Simulation summary

According to PBEsol, Mn3Si (manganese silicide) (Pm-3m) (in the Ni3Si lattice) has a bulk modulus of 311 GPa.
According to PET-OMat-S (machine-learned potential), HfCoIr2Si4 (hafnium cobalt iridium silicide) (Pm) has a shear modulus (Hill average) of 69.27 GPa, a Young's modulus (Hill average) of 177.5 GPa, a Poisson's ratio (Hill average) of 0.281, a longitudinal speed of sound in a polycrystal of 4.672 km/s, a transverse speed of sound in a polycrystal of 2.578 km/s and an elastic Debye temperature of 349.8 K.
At the PBE level, intermetallic W2IrAg (Pmm2) (at 12 gigapascals) shows a volume of 15.0 Å³ per atom.
At the LDA level, LiCaP (lithium calcium phosphide) (P-62m) shows a volume of 18.3 Å³ per atom.
At the PBE+D4 level, γ-Si3N4 (Fd-3m) shows a computed band gap of 3.31 eV. In the lab, Si3N4 (Fd-3m) shows a band gap of 5.05 eV (γ, spinel, direct).
At the optB88-vdW level, NaFeAs (sodium iron arsenide) (P4/nmm) ((001)-plane biaxial strain: -1.2%) shows a density of states within about 0.2 eV of the Fermi level of 0.562 states/eV per atom, an energy relative to the unstrained cell of 1.484 meV/atom and a mean in-plane stress, positive in tension of -1.601 GPa.
According to PET-OMat-S (machine-learned potential), HfW2Ti5C8 (hafnium tungsten titanium carbide) (C2/m) ([010], [001] shear strain component = +2.25%) has an energy relative to the unstrained cell of 3.117 meV/atom and a shear stress of 4.191 GPa.
At the HSEsol level, ReMoO6 (rhenium molybdenum oxide) (P4/mbm) shows a computed band gap of 0.00 eV.